According to RPBE//rev-vdW-DF2, the reaction RuCp2* → Ru(Cp)* + (Cp)* on Ru(10-11) (remark: the saddle is mainly another motion than the bond's breaking; the reactant is unbound in this method, so this means little) has an activation barrier from the adsorbed reactant of 1.23 eV.
At the optB88-vdW//rev-vdW-DF2 level, the reaction SiCl2CH3* → CH3* + SiCl2* on Mo(110) (remark: the same calculation in rev-vdW-DF2 missed its lab check; the barrier may be far too high, as the path may not begin at the reactant's lowest pose; further bonds break past the saddle) shows an activation barrier from the adsorbed reactant of 2.44 eV.
At the rev-vdW-DF2 level, the elementary step SiBr2* → SiBr* + Br* on the Si termination of C54-TiSi2(111) at 17.6 nm⁻² Si precoverage (in-plane cell area 1.36 nm²) (remark: this method missed its lab check on clean surfaces' barriers; the surface itself rearranges; the layer rearranges into a lower form than its reference; the layer has a lower arrangement that the search missed; the barrier may be far too high, as the path may not begin at the reactant's lowest pose; the search may have missed a lower arrangement of the layer) shows an activation barrier from the adsorbed reactant of 0.52 eV and a reverse activation barrier from the separately adsorbed products of 0.92 eV.
According to RPBE//rev-vdW-DF2, Ir(211): SiH3OC(CF3)(CHC(CF3)(O))* -> SiH2OC(CF3)(CHC(CF3)(O))* + H* (remark: it probably has a faster way to split; the saddle is mainly another motion than the bond's breaking) has an activation barrier from the adsorbed reactant of 0.01 eV and an energy of the transition state relative to the gas-phase reactant of -0.75 eV.
According to RPBE//rev-vdW-DF2, C6H6* → cyclo[CCHCHCHCHCH]* + H* on the Rh(211) surface has an activation barrier from the adsorbed reactant of 1.29 eV and an energy of the transition state relative to the gas-phase reactant of 0.31 eV.
At the RPBE//rev-vdW-DF2 level, the reaction AlH(CH3)2(a) → Al(CH3)2(a) + H(a) on Al-terminated γ-TiAl(110) (remark: further bonds break past the saddle) shows an activation barrier from the adsorbed reactant of 0.04 eV and an energy of the transition state relative to the gas-phase reactant of -0.81 eV.
According to rev-vdW-DF2, the reaction SiH2Br2* → SiH2Br* + Br* on Si-terminated hexagonal MoSi2(10-11) (remark: this method missed its lab check; the saddle is mainly another motion than the bond's breaking; further bonds break past the saddle) has an activation barrier from the adsorbed reactant of 0.23 eV and an energy of the transition state relative to the gas-phase reactant of -0.25 eV.
At the optB88-vdW//rev-vdW-DF2 level, the reaction Al(CH3)3* → Al(CH3)2* + CH3* on Al/Ni-terminated NiAl(110) precovered with 0.6 iPr-amd per nm² (1.64 nm² cell, iPr-amd: N,N'-diisopropylacetamidinate) (remark: the same calculation in rev-vdW-DF2 missed its lab check on clean surfaces' barriers) shows an activation barrier from the adsorbed reactant of 0.22 eV and an energy of the transition state relative to the gas-phase reactant of -0.81 eV.